formula; symmetry; theory; result; measured
Li3CaCrN3; R-3; r2SCAN meta-GGA; "convex hull distance ΔE_hull 1 meV/atom; cohesive energy E_c 3.94 eV per atom; crystallographic density D_x 2.98 g cm⁻³"; -
NaAuThTe₃; Cmcm; r²SCAN+rVV10; average volume per atom 30.7 Å^3/atom; -
yttrium sesquioxide (Y₂O₃); R3̄c; r²SCAN shifted to the HSE06 gap; "n(0) 1.91; electronic contribution to the dielectric constant 3.64; real refractive index (589 nm) 1.94; optical birefringence (λ → ∞) 0.043; double refraction for 589 nm light 0.046; reciprocal dispersive power 44"; Y2O3 (Ia-3): refractive index 1.92 (mean index), electronic permittivity 3.64
LaFe₂Ge₂; I4/mmm; r2SCAN meta-GGA; net magnetization 1.09 Bohr magnetons per atom; -